Calculated properties

Task: estimate the r2SCAN meta-GGA result for orthorhombic NiRhB (space group Fdd2, orthorhombic).
Answer: average volume of nickel atoms by Bader partitioning 11.3 Å³, average volume of rhodium atoms by Bader partitioning 14.2 Å³ and average volume of boron atoms by Bader partitioning 6.9 Å³

Q: What does r2SCAN meta-GGA give for tetragonal Ir8Pd (space group I4/mmm, tetragonal)?
A: The worst-axis ρ0λ is 6.15 ×10⁻¹⁶ Ω m².

Task: estimate the r2SCAN meta-GGA result for monoclinic Y4Mo2Al3C3 (space group C2/c, monoclinic).
Answer: cell volume per atom 17.8 Å³/atom

Task: estimate the r²SCAN+rVV10 result for KLiPaCl6 (space group P-31c).
Answer: spacing between the uppermost valence band and the next one of like spin 0.00 eV

Task: estimate the r2SCAN meta-GGA result for orthorhombic La6PdZn5 (space group Cmmm, orthorhombic).
Answer: La 5d orbital occupancy per atom 2.5, band center ε_5d − EF of occupied La states -1.70 eV, La 4f orbital occupancy per atom 0.2, band center ε_4f − EF of occupied La states -1.13 eV, Pd 4d orbital occupancy per atom 9.2 and band center ε_4d − EF of occupied Pd states -3.18 eV

Q: What does r2SCAN meta-GGA give for MgSc4S5 (space group I4/m)?
A: The ε2 at 0.5 eV excluding the intraband (Drude) term is 59, the ε2 at 0.75 eV excluding the intraband (Drude) term is 35, the ε2 at 1 eV excluding the intraband (Drude) term is 11, the ε2 at 1.25 eV excluding the intraband (Drude) term is 5.9, the ε2 at 1.5 eV excluding the intraband (Drude) term is 3.9 and the ε2 at 2 eV excluding the intraband (Drude) term is 2.0.

Task: estimate the r2SCAN meta-GGA result for orthorhombic ZrTi3Sb2 (space group Pmc21, orthorhombic).
Answer: cell volume per atom 19.5 Å³/atom

Q: What does r2SCAN meta-GGA give for monoclinic Pr3Si2S8I (space group C2/c, monoclinic)?
A: The electron effective mass along the b axis is 1.6 m_e, the conduction-band effective mass along the [10−1] axis is 1.7 m_e and the me* (20° from [101]) is 1.9 m_e.